Simulation summary

compound & space group & case & method & result \\
\hline
(010)-oriented ZrP$_2$ surface & #62 & 5.2 Å film & DFT (PBEsol) & mean distance to the nearest neighbour 2.341 Å; distance between the film's outermost nuclei 3.881 Å; shortest distance between two atoms 2.196 Å \\
HfZrZn & - & (110) surface slab, about 9 Å thick, with Mg for the outermost Zn & DFT (PBEsol) & mean distance to the nearest neighbour 2.845 Å; height between the outermost atoms 8.808 Å; distance from a replaced site to the nearest atom of the rest of the film 3.063 Å \\
(11-20)-oriented ordered Ga$_{0.5}$Al$_{0.5}$P surface & #156 & 5.7 Å film & DFT-LDA & mean distance to the nearest neighbour 2.310 Å; distance between the film's outermost nuclei 4.190 Å; shortest distance between two atoms 2.277 Å \\
(11-20)-oriented LiOsO$_3$ surface & #167 & 10.2 Å film & DFT (PBEsol) & mean distance to the nearest neighbour 1.867 Å; distance between the film's outermost nuclei 10.10 Å; shortest distance between two atoms 1.751 Å \\
(100)-oriented Sc$_2$S$_2$Se surface & #119 & 11.3 Å film & DFT-LDA & mean distance to the nearest neighbour 2.430 Å; distance between the film's outermost nuclei 10.70 Å; shortest distance between two atoms 2.235 Å \\
TiOF & R-3m & (0001) surface, 5.8 Å film & DFT (PBEsol) & mean distance to the nearest neighbour 2.083 Å; distance between the film's outermost nuclei 4.551 Å; shortest distance between two atoms 1.998 Å \\
(11-20)-oriented ordered MgTe$_{0.25}$Se$_{0.75}$ surface & #160 & 8.7 Å film & DFT (PBE) & mean distance to the nearest neighbour 2.566 Å; distance between the film's outermost nuclei 7.456 Å; shortest distance between two atoms 2.514 Å \\
(10-10)-oriented BaCP$_2$ surface & #166 & 4.5 Å film & DFT (PBEsol) & mean distance to the nearest neighbour 2.010 Å; distance between the film's outermost nuclei 3.873 Å; shortest distance between two atoms 1.648 Å \\
(010)-oriented IrPd$_2$NiGe$_2$ surface & #11 & 7.5 Å film & DFT (PBE) & mean distance to the nearest neighbour 2.436 Å; distance between the film's outermost nuclei 5.919 Å; shortest distance between two atoms 2.341 Å \\
Ge$_2$SiH & - & free-standing 2D crystal, with Cl for the outermost H & DFT (PBEsol) & mean distance to the nearest neighbour 2.259 Å; height between the outermost atoms 11.53 Å; distance from a replaced site to the nearest atom of the rest of the film 2.057 Å \\
(100)-oriented ordered AgTiSi$_{0.5}$Ge$_{0.5}$ surface & #31 & 7.6 Å film & r2SCAN meta-GGA & mean distance to the nearest neighbour 2.546 Å; distance between the film's outermost nuclei 6.171 Å; shortest distance between two atoms 2.434 Å \\
YGa2 & P6/mmm & (11-20) surface, 6.4 Å film & DFT (PBE) & mean distance to the nearest neighbour 2.747 Å; distance between the film's outermost nuclei 4.663 Å; shortest distance between two atoms 2.553 Å \\